Simulation summary

Formula; Symmetry; System; Method; Remark; Result
Ca₃Pt₄Zn₇; C2/m; -; r2SCAN; -; "median-to-maximum ratio of the plasma frequencies along the three principal axes 0.72; flat-surface solar absorptance 31 %; daylight transmittance at a film thickness of 10 nm 32 %; Q_LSP (−ε′/ε″) at 633 nm 0.97; 633 nm reflectivity 72 %; reflectivity difference ΔR between polarisations at λ = 633 nm 4 points"
Pd₄SbAs; Cmc2₁; -; r2SCAN+rVV10; -; bulk modulus K 151 GPa
Sn₂Te₃; P3̄m1; -; rev-vdW-DF2; -; E_f -0.21 eV/atom
Zn₂PN₃; Cmc2₁; -; strained cells' levels (r2SCAN, without spin-orbit coupling); -; hole deformation potential 1.4 eV
YCu₂Si₂; I4/mmm; -; PBEsol; -; E_f -0.67 eV/atom
Ru2CrGe; Fm-3m; -; r2SCAN; -; bulk modulus K 252 GPa
SnSi₂O₆; C2/c; -; DD-r2SCANH with spin-orbit coupling; -; Eg^dir − Eg (DD-r2SCANH) 0.08 eV
kappa-phase Hf₉Mo₄Co; -; -; r2SCAN; -; "mass density 12.48 g/cm3; decomposition energy ΔEd (compound minus competing phases) -18 meV per atom; cohesive energy 6.18 eV/atom; Fermi-level density of states 0.87 per eV per atom"
scheelite-type YAsO4; I41/a; -; fully quasi-harmonic phonons in HSE06 (with r2SCAN's k-mesh correction); -; HSE06 fully quasi-harmonic mean linear CTE at 300 K 7.4 ppm/°C
CaPd2Au4; I4/mmm; -; the bands' velocities (r2SCAN, with PBEsol's spin-orbit correction); -; r2SCAN plasma frequency 4.08 eV
BaY₂Se₄; Pnma; -; r2SCAN+rVV10; -; "r2SCAN phonon thermal conductivity in the a direction at 300 K from Boltzmann transport theory 1.84 W/m·K; lattice contribution to the thermal conductivity along b at 300 K (Boltzmann transport, r2SCAN meta-GGA) 4.08 W/m·K; lattice thermal conductivity along the c axis at 300 K (BTE, r2SCAN) 1.90 W/m·K; phonon mean free path at 50% cumulative lattice thermal conductivity at 300 K (BTE, r2SCAN) 24.6 nm; κL (avg., isotopically pure, 300 K, r2SCAN-BTE) 2.65 W/m·K; Γ_4ph/Γ_total of heat-carrying phonons at 300 K (r2SCAN, BTE) 7.2 %"
Ba2Sr5B4S13; C2/c; -; a photodiode's simulation (drift-diffusion, with HSE06's gap and AMSET on r2SCAN's bands); -; "product of 3 dB bandwidth and QE 0.00 GHz; quantum efficiency at a wavelength of 355 nm 0.00 %"
chalcopyrite AgAlTe₂; -; temperature: 300; PBEsol; -; "maximum directional κ_lat at T = 300 K from the phonon BTE with PBEsol force constants 2.19 W/m·K; directionally averaged isotopically pure lattice thermal conductivity κ_lat at 300 K from the Boltzmann transport equation with the PBEsol functional 2.15 W/m·K; relative contribution of four-phonon processes to the scattering of heat-carrying modes at 300 K, from the Boltzmann transport equation with the PBEsol functional 26.0 %; thermal-conductivity-weighted median phonon mean free path Λ50 at 300 K (Boltzmann transport, PBEsol) 85.9 nm; a-axis lattice thermal conductivity at 300 K (BTE, PBEsol) 2.19 W/m·K; lattice thermal conductivity along the b axis at 300 K from the Boltzmann transport equation with PBEsol 2.19 W/m·K"
Ag₂Ta₄O₁₁; R3̄c; -; r2SCAN with the gap of HSE06, with independent particles; -; "film extinction coefficient at 633 nm 0.00; index of refraction of the film at 633 nm 2.27"
Ga₃AsTe₂Se; Cm; -; HSE06 with spin-orbit coupling; -; Rashba-like share of the spin pattern at the top of the valence band (HSE06 hybrid functional) 64 %
ZnAlSbTe; Pmm2; -; r2SCAN with independent particles and HSE06's gap, where absorption reaches 1 per μm; by direct transitions alone, 0.49 eV above the indirect gap; photon energy at which the absorption coefficient reaches 1 μm⁻¹ 1.80 eV
Y₂FeSi₂; C2/m; -; r2SCAN; -; magnetization M 0.00 μB per atom
ScGe₂(1 3 1) slab; Cmcm; -; r2SCAN; -; work function φ 4.05 eV
VO; Pmmn; -; r2SCAN+U with independent particles and r2SCAN+U's gap; -; "spread of the absorption onset energy E_onset between polarisations 0.19 eV; electronic contribution to the relative permittivity at the independent-particle level 5.81; optical absorption coefficient α at 589 nm 0.00 per μm"
BaMg₃GeN₄; P1̄; -; HSE06; -; theoretical minimum direct band gap 3.65 eV
LiTi₃O₆; Cm; double counting: fixed, bands: r2scan, kelvin: 600; r2SCAN+DMFT at 600 K with a fixed double counting; -; resistivity change with the assumed scattering rate scaled by 0.1 52 %
Rb₂Mg₂Te₃; C2/c; -; Boltzmann equation in r2SCAN+rVV10; -; "fraction of the phonon thermal conductivity carried by interband tunneling at 300 K (r2SCAN BTE) 31.64 %; lattice thermal conductivity anisotropy ratio κ_max/κ_min at 300 K (BTE, r2SCAN) 1.49; 300 K lattice thermal conductivity (LTC) in the lowest-κ direction from r2SCAN Boltzmann transport calculations 0.43 W/m·K; r2SCAN Boltzmann-equation mean phonon linewidth relative to frequency at 300 K 2.93 %; direction-averaged lattice thermal conductivity κL at 300 K from dispersion-corrected r2SCAN 0.539 W/m·K"
Na₃BS₃; C2/c; -; Boltzmann equation in r2SCAN; -; r2SCAN Boltzmann-equation mean phonon linewidth relative to frequency at 300 K 22.72 %
KTi(HPO₄)(PO₄); Pc; temperature: 300; r2SCAN+U; -; c-axis lattice thermal conductivity at 300 K from the Boltzmann transport equation with r2SCAN+U 1.35 W/m·K
Fe₇O₄(PO₄)₄; P1̄; gap: HSE06, wavelength: 589, thickness: 200; r2SCAN+U with independent particles and HSE06's gap, at long wavelengths; -; "zero-frequency IPA refractive index n(0) 2.05; static birefringence Δn (IPA) 0.311"
GaAl₄Sb₅(3 1 2) slab; I4̄; -; r2SCAN; -; surface formation energy 0.64 J m⁻²
Ni₄GaGe₃(1 3 0) slab; Pmc2₁; spin-paired calculation; r2SCAN; -; surface formation energy 1.15 J m⁻²
In₂GeSe; I4̄2d; -; r2SCAN; -; "r2SCAN phonon thermal conductivity in the a direction at 300 K from Boltzmann transport theory 6.20 W/m·K; lattice contribution to the thermal conductivity along b at 300 K (Boltzmann transport, r2SCAN meta-GGA) 6.20 W/m·K; lattice thermal conductivity along the c axis at 300 K (BTE, r2SCAN) 5.99 W/m·K; phonon mean free path at 50% cumulative lattice thermal conductivity at 300 K (BTE, r2SCAN) 111.4 nm; κL (avg., isotopically pure, 300 K, r2SCAN-BTE) 6.18 W/m·K; Γ_4ph/Γ_total of heat-carrying phonons at 300 K (r2SCAN, BTE) 16.8 %"
gamma-Ca₂SiO₄; Pnma; gap: HSE06, wavelength: 589, thickness: 500; r2SCAN with independent particles and HSE06's gap, where absorption reaches 1 per μm; by direct transitions alone, 0.58 eV above the indirect gap; photon energy at which the absorption coefficient reaches 1 μm⁻¹ 6.50 eV
SrCdBi2; I4/mmm; -; G0W0 from r2SCAN; -; "excited-electron lifetime at 2 eV from one-shot GW 28.3 fs; mean free path for inelastic scattering of 2 eV electrons at the G0W0 level 11.4 nm; mean free path for inelastic scattering of 5 eV electrons at the G0W0 level 1.7 nm; inelastic lifetime τ of 2 eV holes in the G0W0 approximation 8.4 fs; inelastic scattering length of holes at 2 eV in the G0W0 approximation 4.6 nm"
KZn2(BO3)F2; R32; -; HSE06, on the structure from r2SCAN; -; optical dielectric constant ε∞ calculated with HSE06 2.46
Mn₂TiO₄; Imma; -; r2SCAN+U; without LO-TO splitting; highest phonon wavenumber at q = 0 (without LO–TO splitting) 654 cm^-1